Simulation summary

Within DFT (r2SCAN), substitutional Mg on the Si site at the 30° Shockley partial dislocation in elemental silicon (Si) in Fd-3m (Burgers vector 1/6⟨112⟩, line along ⟨110⟩, glide plane (111), core structure: glide set, with its core atoms paired along the line, one defect per 15.4 Å of line) (remark: not checked against measurements) is found to have a charge transition level ε(0/-1) at the dislocation core, relative to the bulk VBM of 0.44 eV, a charge transition level ε(+1/0) in the bulk, relative to the VBM of 0.08 eV, a charge transition level ε(0/-1) in the bulk, relative to the VBM of 0.28 eV and a charge transition level ε(-1/-2) in the bulk, relative to the VBM of 0.60 eV.
Substitutional C on the As site at the Ga-core 90° Shockley partial in gallium(III) arsenide (GaAs) in F-43m (Burgers vector 1/6⟨112⟩, line along ⟨110⟩, glide plane (111), core structure: glide set, with the double-period reconstruction, one defect per 16.0 Å of line) was studied in DFT (r2SCAN) (remark: not checked against measurements; includes the potential of a charged line, which depends on the cell), where its charge transition level ε(+1/-1) at the dislocation core, relative to the bulk VBM equals 0.63 eV.
The silicon vacancy in the silicon core of the 30° basal Shockley partial dislocation in carborundum (SiC) in P63mc (4H polytype, Burgers vector 1/3⟨1-100⟩, line along ⟨11-20⟩, glide plane (0001), core structure: glide set, with its core atoms paired along the line, one defect per 12.3 Å of line) was studied in DFT (r2SCAN) (remark: not checked against measurements; a neighbour fills the vacancy at the core or in the bulk), where its charge transition level ε(+2/+1) at the dislocation core, relative to the bulk VBM equals 0.71 eV, its charge transition level ε(+1/0) at the dislocation core, relative to the bulk VBM equals 1.11 eV, its charge transition level ε(0/-1) at the dislocation core, relative to the bulk VBM equals 1.30 eV, its charge transition level ε(-1/-2) at the dislocation core, relative to the bulk VBM equals 1.99 eV, its charge transition level ε(+2/+1) in the bulk, relative to the VBM equals 0.93 eV and its charge transition level ε(+1/-1) in the bulk, relative to the VBM equals 1.42 eV.
Within DFT (r2SCAN), Mn_Ga at an (a+c)-type threading mixed dislocation in gallium(III) nitride (GaN) in P63mc (b = 1/3⟨11-23⟩, line direction [0001], slip plane (1-100), lowest-energy core found, one defect every 10.4 Å along the line) (remark: not checked against measurements) is found to have a charge transition level ε(+2/0) at the dislocation core, relative to the bulk VBM of 0.96 eV, a charge transition level ε(0/-1) at the dislocation core, relative to the bulk VBM of 1.92 eV, a charge transition level ε(+2/+1) in the bulk, relative to the VBM of 0.42 eV, a charge transition level ε(+1/0) in the bulk, relative to the VBM of 0.80 eV and a charge transition level ε(0/-1) in the bulk, relative to the VBM of 1.42 eV.